Computed values

scandium indium aluminum oxide (ScInAl₂O₆) (space group Cm)
functional: AM05
mixing energy relative to InAlO₃ and ScAlO₃ in the C2/m structure: 6.409 meV atom⁻¹